- Zr<sub>4</sub>RuN<sub>2</sub> (Cmcm, no. 63), fluorine on the nitrogen site (FN), on 1 of 8 sublattice sites: PBEsol (remark: doubtful: it relaxed to a cell whose proportions differ from the given one's by over 8%) substitution energy E<sub>sub</sub> -0.11 eV
- Sn<sub>2</sub>SiGe<sub>3</sub> (Pmm2, no. 25), bismuth on the germanium site (BiGe) (next to 2 Ge and 2 Si), on 1 of 12 sublattice sites: TM (remark: doubtful: it includes the strain energy of another functional's geometry) substitution energy E<sub>sub</sub> 1.01 eV
- Ti<sub>2</sub>AlC MAX phase (P6<sub>3</sub>/mmc, no. 194), tungsten on the titanium site (WTi), on 1 of 16 sublattice sites: r2SCAN substitution energy E<sub>sub</sub> 0.81 eV
- HfSe<sub>3</sub> (P2<sub>1</sub>/m, no. 11), tungsten on the selenium site (WSe) (site 1 of 3), on 1 of 24 sublattice sites: rev-vdW-DF2 (remark: doubtful: it includes the strain energy of another functional's geometry) substitution energy E<sub>sub</sub> 1.74 eV